compound  space group  case  theory  remark  result
zinc-blende AlAs  F4̄3m  Si incorporated on the Al sublattice neighboring a vacancy on the Al sublattice, in its lowest form at each charge  HSE  the spin is unsure; it may have changed its form; not checked against measurements  transition level above the valence band top at -2% biaxial strain in the (001) plane in the most favourable orientation (0/-1) 0.713 eV
Si-I  -  substitutional Se neighboring a Cl interstitial, in its lowest form at each charge  HSE  it may have changed its form; a charge isn't stable at this strain  transition level above the valence band top at -2% biaxial strain in the (001) plane in the most favourable orientation (+1/0) 0.900 eV